Simulation summary

Si(100)-(2×1):F with one F on each dimer atom, etch step Cl(g) → Cl (on its neighbour Si), with none of the surface's bonds parted (the first reaction of Cl• near the Si-Si back bond of (*Si)2SiF2; once the site has reacted with 1 F2), simulation cell with a 1.18 nm² cross-section parallel to the surface | rev-vdW-DF2//r2SCAN+rVV10 (remark: r2SCAN+rVV10 missed its lab check on barriers; a barrierless path may exist; a lower path may exist; another bond may react more easily; its electronic state is in doubt; semilocal DFT tends to lower or remove radicals' barriers; the etchant has already bound at the start; the path was followed in a higher electronic state; the saddle covers only part of the step; the saddle may be that of another motion) | reverse barrier: 0.07 eV
α-quartz silicon(IV) oxide (P3_221), S-H pair (S(O)–H(i)), charge 0, spin 1/2, about C1 symmetry, nucleus: O with 2 Si at 1.61 Å, 2.55 Å from the atom with the most spin | DFT-HSE06 (remark: this charge is never the stable one) | principal ¹⁷O hyperfine value (smallest in size): -14.8 MHz | principal ¹⁷O hyperfine value (middle in size): -14.9 MHz | principal ¹⁷O hyperfine value (largest in size): -22.2 MHz | core-polarization part of the isotropic ¹⁷O hyperfine coupling: 1.44 MHz
ZrO2 (polar orthorhombic, No. 29) doped with Ba and Mo on 3.12% and 3.12% of the cation sites respectively, fully relaxed, one Zr30BaMoO64 SQS, lowest unconstrained polarization switching pathway found for 32 f.u. | DFT-r2SCAN (remark: not checked against measurements) | switching barrier: 9.7 meV per formula unit
InGaZnO4 (R3m) with Ti on 25% of the Zn sites (3.1×10²¹ cm⁻³), crystal with Ga and Zn in separate layers, periodic array of neutral dopants, at the undoped r2SCAN lattice, site symmetry m, no spin-orbit coupling | DFT-r2SCAN (remark: not checked against measurements; another form is close in energy, and other methods may prefer it; the valence band edge is ill-defined) | shift on doping of the lowest level into which the valence band edge splits (majority spin): -2.058 eV | spectral weight of the lowest level into which the valence band edge splits (majority spin): 8 % | shift on doping of the second-lowest level into which the valence band edge splits (majority spin): -1.013 eV | spectral weight of the second-lowest level into which the valence band edge splits (majority spin): 15 % | shift on doping of the third-lowest level into which the valence band edge splits (majority spin): -0.848 eV | spectral weight of the third-lowest level into which the valence band edge splits (majority spin): 10 %
TaC (tantalum(IV) carbide) (Fm-3m), randomly distributed Mo_Ta substitutional defects, 24% of Ta sites, equivalent to 12.0 per 100 total lattice sites | DFT-PBEsol | root-mean-square displacement of the atoms from their lattice sites: 0.06 Å | largest principal strain against the perfect crystal at equal volume (in any cell, uncertain by up to 2 points): 0.2 %
AlN(0001), with three F for every four top Al atoms, etch step *AlF2 + *N + HF(g) + H2O(g) → *AlF2-F + *N-H + H2O(g) (HF splitting its H-F bond over AlF2 and N, with H2O as the proton's relay), 1.00 nm² cell | rev-vdW-DF2//r2SCAN+rVV10 (remark: not checked against measurements; the polar slab has an unscreened field) | co-adsorption energy of both molecules before reaction (negative if bound): -3.69 eV
polar orthorhombic hafnium(IV) oxide (Pca2_1), Mg-Mg pair (Mg(Hf)–Mg(Hf)), charge -1, spin 1/2, about C1 symmetry, nucleus: O with 1 O at 1.33 Å, 2 Mg at 2.25 to 2.30 Å and 1 Hf at 2.50 Å, 1.33 Å from the atom with the most spin | DFT-HSE06 (remark: this charge is never the stable one; the electron may be partly the host's own) | isotropic ¹⁷O hyperfine coupling a: -31.9 MHz | axial ¹⁷O hyperfine coupling b (A∥ = a + 2b): -75.2 MHz | net spin on the atom (in its Voronoi cell): 0.424 electrons | net s spin on the atom (in its PAW sphere): 0.007 electrons | net p spin on the atom (in its PAW sphere): 0.349 electrons
the gas-phase protolysis SiHCl3 + HBr → SiBrCl3 + H2 | ωB97X-D3(BJ) | activation entropy at 298 K and 1 bar (from separated reactants, singlet path): -137.4 J/(mol K) | zero-point contribution to the activation enthalpy (from separated reactants, singlet path): 0.1 kJ/mol
elementary step IrF6* + B* ⟶ IrF5* + BF* on B-precovered Ir(111) at 21.3 B per nm², 1.03 nm² of surface per periodic cell | RPBE//rev-vdW-DF2 (remark: the surface itself rearranges; the search may have missed a lower arrangement of the layer; the clean surface's value is doubtful; the barrier may be too low, as DFT didn't follow the whole path; only an estimate, as no saddle converged; it binds differently on the clean surface) | energy of the transition state less that on the clean surface, both relative to the gas: -0.82 eV
anatase titanium(IV) oxide, Cu on the Ti site (Cu(Ti)), μ_tot(q = 0) = 3 μB, μ_tot(q = -1) = 2 μB | DFT-HSE06 (remark: the same atoms are lower as another defect; the host also self-traps holes; such energies were too low in their lab check) | vertical photoionization energy (hole release from charge 0): 1.91 eV
zinc blende ZnSe, As on the Se site (As(Se)), charge -1, atom: Zn with 1 As at 2.36 Å and 3 Se at 2.49 Å, 2.4 Å from the defect | DFT-r2SCAN | Bader charge of Zn (ground state): 0.70 e | change in the Bader charge of Zn (from the perfect crystal): -0.10 e
adsorbate-free Ta(110), surface Ta atom (bonded to H and 10 Ta, and to C of the adsorbate; 0.1 Å above the adsorbate-free surface's top heavy atom; one of 5 alike) beside reacted AlMe3 (split into C2H5Al (on Ta), H (on Ta) and CH3 (on Ta)), surface coverage 0.81 nm⁻² | r2SCAN ΔSCF on r2SCAN+rVV10 geometries (remark: its lab check passed, but had no case like this; other products may be lower) | core-level Ta 4f7/2 binding energy (from the Fermi level, calibrated to one measured line): 22.03 eV | core-level Ta 4f7/2 binding-energy shift (relative to the substrate's own line): 0.47 eV | initial-state part of the Ta 4f7/2 shift (relative to the substrate's own line): 0.55 eV | final-state (screening) part of the Ta 4f7/2 shift (relative to the substrate's own line): -0.08 eV